r2SCAN gives a Ta_Mo center (site 2 of 2) in sodium molybdenum oxide NaMoO2 (P-1) (1 in 8) a substitutional energy of -0.98 eV.
BEEF-vdW gives a Zr_Sr center (site 2 of 2) in strontium scandium titanium oxide Sr3ScTi2O9 (P-3m1) (1 in 6) a substitutional energy of -1.76 eV.
HSE06+D3(BJ) predicts that vanadium at the germanium position in GeS2 (P42/nmc) (1 in 8) (remark: doubtful: it includes the strain energy of another functional's geometry) has a substitutional energy of -0.99 eV.
PBEsol gives a Ti_Zr center (next to 4 Hf, 4 Zn and 4 Zr) in intermetallic HfZr4Zn3 (P4/mmm) (1 in 16) (remark: doubtful: it relaxed to a cell whose proportions differ from the given one's by over 8%) a substitutional energy of 0.13 eV.
PBEsol predicts that a Bi_Zr center in zirconium titanium oxide ZrTiO4 (P2/c) (1 in 4) has a substitutional energy of 7.98 eV.
r²SCAN+rVV10 predicts that Fe substituting for Pt (next to 3 S and 3 Se) in a sheet of VPt3S4Se4 (1 in 9) has a substitutional energy of 0.48 eV.
SevenNet-0 (machine-learned potential) gives a C_N center in MnN4H8Cl2 (C2/m) (1 in 12) a substitutional energy of 0.53 eV.
SevenNet-l3i5 (machine-learned potential) predicts that a S_N center (site 3 of 4) in hafnium titanium nitride HfTi5N6 (P4/mmm) (1 in 24) has a substitutional energy of 1.82 eV.
rev-vdW-DF2 predicts that an Ag_Sn center in chalcopyrite-type ZnSnSb2 (1 in 8) (remark: doubtful: it includes the strain energy of another functional's geometry) has a substitutional energy of 1.18 eV.
HSE06 gives a B_Al center in chalcopyrite AgAlS2 (1 in 10) a substitutional energy of 2.55 eV.
r2SCAN predicts that Sc substituting for Hf in C14 HfFe2 (P63/mmc) (1 in 12) (remark: doubtful: it includes the strain energy of another functional's geometry) has a substitutional energy of 0.18 eV.
r2SCAN predicts that Ag substituting for Mn in MnBiVO5 (P1) (1 in 4) has a substitutional energy of 3.42 eV.